Calculated properties

## decomposition of surface-bound CHC(CF3)O to surface-bound CC(CF3)O and hydrogen adatom on Ir(111)
r2SCAN+rVV10//rev-vdW-DF2 results
remark: not checked against measurements
ΔrE for separately adsorbed species: -0.02 eV

## Si (Fd-3m) with N on 1.85% of the Si sites (9.2×10²⁰ cm⁻³), periodic array of neutral dopants, at the undoped r2SCAN lattice, site symmetry 3m, no spin-orbit coupling
HSE06 on r2SCAN geometries results
remark: not checked against measurements; another form is close in energy, and other methods may prefer it; one dopant per cell can't show mixed charge states
free carriers per dopant in the host bands: 0.00

## transition state of the gas-phase protolysis MoO2Cl2 + HN(CH3)2 → MoO2(N(CH3)2)Cl + HCl, singlet path
ωB97X-D3(BJ) results
imaginary frequency magnitude: 549 cm-1
total Hirshfeld charge of the reactant 1 fragment: -0.17 e

## wurtzite GaN with 8.33% Lu on the cation sublattice, (0001) film at 0% biaxial strain, one quasi-random Ga44Lu4N48 cell
r2SCAN+rVV10 results
effective CN of Ga: 4.0
average first-shell bond length of Ga: 1.951 Å
effective CN of Lu: 4.0
average first-shell bond length of Lu: 2.144 Å
effective CN of N: 3.9
average first-shell bond length of N: 1.959 Å

## gas-phase reaction Ru(C6H6)(chd) → Ru(chd) + C6H6, chd: 1,3-cyclohexadiene
optB88-vdW//PBE0-D3(BJ) results
remark: not checked against measurements
ΔrH(298 K): 290.0 kJ mol⁻¹

## a-SiO2 slab with 4.1 surface OH per nm², reaction O-H* + Ru(C6H6)(chd) → O-Ru(chd)(C6H6·H)* (Ru(C6H6)(chd) = (benzene)(1,3-cyclohexadiene)ruthenium), 1.45 nm² cell
HSE06-D3(BJ)//r2SCAN+rVV10 results
remark: r2SCAN+rVV10 missed its lab check on barriers; a lower path may exist; one patch of a glass that a learned potential made; the slab has a lower form
Ea from the adsorbed state: 2.11 eV
energy of the transition state with respect to the separated reactants: 0.92 eV

## the reaction Ru(dmbd)(CO)* → Ru(dmbd)* + CO* on Ru(10-15), dmbd: 2,3-dimethylbutadiene
rev-vdW-DF2 results
remark: this method puts whole depositions too far uphill
ΔrE for separately adsorbed species: -0.14 eV

## hydroxylated α-Al2O3(0001) (15.3 bridging OH per nm²) with adsorbed SF6, coverage 0.73 per nm², intact
HSE06-D3//r2SCAN+rVV10 results
remark: not checked against measurements
binding energy to the surface (negative if bound): -0.25 eV

## amorphous Si3N4 film surface with NH2 and NH site densities of 4.3 and 4.3 nm⁻², respectively, reaction N-[C3H7Cl2Si]* + Hf(NMe2)4 → N-Hf(NMe2)3* + [C3H7Cl2Si]NMe2 (Hf(NMe2)4 = tetrakis(dimethylamido)hafnium) at a full inhibitor layer of trichloro(propyl)silane (bound by Si(nPr)Cl3 + H* → SiC3H7Cl2* + HCl; 2.6 per nm²), less one molecule per cell,, 1.16 nm² cell, gas at 10 Pa
transition-state theory on r2SCAN+rVV10 results
remark: not checked against measurements; a higher saddle may lie on the way; from a constrained structure, not a true saddle; its edge-sharing tetrahedra may be unusually reactive; one patch of a glass that a learned potential made; the slab has a lower form; with estimated vibrations
log10(A / s⁻¹) for the reaction from the adsorbed state at 250 °C: 8.5
log10(k/s⁻¹) from the adsorbed state at 250 °C: -17.9

## amorphous mixed oxide of indium, gallium and zinc in the atomic proportions 2:2:1, Zn atom (bonded to 5 O; 3.69 Å from the defect) at interstitial H (charge -1; as H on metal; nearest metals Ga at 1.8 Å, Zn at 1.9 Å, In at 2.0 Å, Ga at 3.3 Å and Zn at 3.7 Å)
r2SCAN meta-GGA results
remark: such values missed their lab check; a learned potential made the glass; usually not the lowest form at this charge
zinc-67 quadrupolar coupling C_Q: 8.7 MHz
electric-field-gradient (EFG) asymmetry η: 0.73

## the reaction NH* + O* → OH* + N* on Si-terminated tetragonal WSi2(112)
harmonic transition-state theory on rev-vdW-DF2 results
remark: this method missed its lab check on barriers
log10(k_rev/s⁻¹) at 300 °C, per site at unit coverages: 7.1

## gas-phase dissociation n-C3F7I⁻ → CF3CFCF2I + F⁻, parent molecule: heptafluoro-1-iodopropane
ωB97M-V//ωB97X-D3(BJ) results
remark: not checked against measurements
fragmentation energy at 0 K: 3.04 eV